With DFT-HSE06, we obtain for CsCu2I3 in Cmcm a calculated band gap of 3.24 eV. With DFT-r2SCAN, we obtain for Zr3Cu3C in Fd-3m an energy of formation of -0.40 eV per atom. With r2SCAN+rVV10, we obtain for AgCdInS3(1 1 1) surface in Cc a surface energy of 0.60 J/m². Calculations on RbLiCl2 in Cmcm with r2SCAN+rVV10 yield a net moment of 0.00 μB per atom. With DFT-HSE06, we obtain for AlSI in P2_1/c a calculated least direct gap of 3.87 eV. With DFT-HSE06, we obtain for Mn3Se2S4 in Pbca a calculated band gap of 1.94 eV. Calculations on Y5Ti3N8 in R-3m with DFT-r2SCAN yield a bulk modulus of 204 GPa. With DFT-r2SCAN, we obtain for MAX-phase Mn2GaC a net moment of 0.00 μB per atom. With HSE06 with spin-orbit coupling, we obtain for MgPd3P2 in C2/m a narrowing of HSE06's band gap by spin-orbit coupling of 0.00 eV. Calculations on SrMg2Ga2N4 in Cm with DFT-r2SCAN yield a net moment of 0.00 μB per atom. Calculations on Pd5InSi(1 1 2) surface in P4/mmm with DFT-r2SCAN yield a work function of 4.68 eV. Calculations on Na4MgSi2Se6 in C2 with DFT-HSE06 yield a calculated band gap of 3.75 eV. In experiments on it, the band gap is 2.85 eV (monoclinic).